First-principles data

When CsRbPdIBr5 (space group Imm2, #44) (+1.5% shear strain between [010] and [100]) is calculated with r2SCAN, the average nearest-neighbor distance is 2.804 Å, the shortest Br–X distance (X in the first shell) is 2.496 Å and the longest center-to-vertex distance in the Br coordination polyhedron is 2.530 Å.

We ran LDA on SnHfSiO6 (space group P2, #3) (+3% uniaxial strain along [010], other dimensions held) and found that its average nearest-neighbor distance is 1.759 Å, its shortest O–X distance (X in the first shell) is 1.626 Å and its longest center-to-vertex distance in the O coordination polyhedron is 1.930 Å.

We ran PBEsol on hexagonal diamond Sn and found that its average nearest-neighbor distance is 2.825 Å, its unit cell dimension a is 4.608 Å, its unit-cell edge length c is 7.574 Å and its mean bond length between the Sn site and its 4 nearest neighbours is 2.828 Å.

When Ba2SnTiO6 (space group P4/mmm, #123) (+1.5% shear strain between [100] and [001]) is calculated with PBE, the average nearest-neighbor distance is 2.195 Å, the shortest O–X distance (X in the first shell) is 1.995 Å and the longest center-to-vertex distance in the O coordination polyhedron is 2.109 Å.

When GeTiO4 (space group P321, #150) (on the lattice of GeSiO4) is calculated with r2SCAN, the average nearest-neighbor distance is 1.738 Å and the mean bond length between the Ti site and its 4 nearest neighbours is 1.783 Å.

When a 2D slab of ZrVS4 is calculated with PBE, the average nearest-neighbor distance is 2.434 Å, the z_max − z_min of the atomic positions is 2.969 Å, the unit cell dimension a is 3.474 Å, the b lattice parameter is 6.028 Å and the mean bond length between the Zr site and its 6 nearest neighbours is 2.543 Å.

We ran PBE on Ni3GeSi2 (space group Pmm2, #25) (+2% biaxial strain in the (001) plane, other dimensions held) and found that its average nearest-neighbor distance is 2.348 Å, its shortest Ni–X distance (X in the first shell) is 2.309 Å and its longest center-to-vertex distance in the Ni coordination polyhedron is 2.771 Å.

We ran PBEsol on CdZnTi2O6 (space group R3) (+1% biaxial strain in the (0001) plane, other dimensions held) and found that its average nearest-neighbor distance is 1.937 Å, its shortest Zn–X distance (X in the first shell) is 2.048 Å and its longest center-to-vertex distance in the Zn coordination polyhedron is 2.269 Å.

When a 2D slab of WReS4 (+2% uniaxial strain in its plane, at right angles to a shortest lattice vector, other dimensions held) is calculated with LDA, the average nearest-neighbor distance is 2.369 Å, the z_max − z_min of the atomic positions is 3.257 Å, the shortest S–X distance (X in the first shell) is 2.356 Å and the longest center-to-vertex distance in the S coordination polyhedron is 2.440 Å.

We ran PBEsol on M'-type YTaO4 (+3% biaxial strain in the (100) plane, other dimensions held) and found that its average nearest-neighbor distance is 1.996 Å, its shortest O–X distance (X in the first shell) is 1.887 Å and its longest center-to-vertex distance in the O coordination polyhedron is 2.013 Å.

When Li4RuIrO6 (space group C2, #5) (+2.4% biaxial strain in the (010) plane, other dimensions held) is calculated with PBE, the average nearest-neighbor distance is 2.063 Å, the shortest O–X distance (X in the first shell) is 2.019 Å and the longest center-to-vertex distance in the O coordination polyhedron is 2.282 Å.

We ran PBEsol on Si2N2O (space group Cmc21, #36) (+2% uniaxial strain along [001], other dimensions held) and found that its average nearest-neighbor distance is 1.675 Å, its shortest O–X distance (X in the first shell) is 1.634 Å and its longest center-to-vertex distance in the O coordination polyhedron is 1.634 Å.